| Compound | Symmetry | Case | Theory | Result |
|---|---|---|---|---|
| AgGaSeTe | R3m | - | HISS+SOC | calculated electronic band gap 0.00 eV |
| BaSrCa₂Bi₂O | I4mm, #107 | on the lattice of BaSrCa2Sb2O | AK13 | electron band mass 0.28 m₀ |